Simulation summary

CsYbCoO3 [Cmcm] by r²SCAN+U => electron effective mass along [100] 30 m0
Rb2SrPuBr8 [P2/m] by HSE06 => calculated band gap Eg 1.6 eV
GeV2O6 [P-1] by HSE06 => calculated smallest valence-to-conduction band separation at the same k-point 2.38 eV
CsLiTl2Cl8 [R32] by r²SCAN+rVV10 => in-plane (ab) electron effective mass 0.67 m0, electron effective mass along c 1.1 m0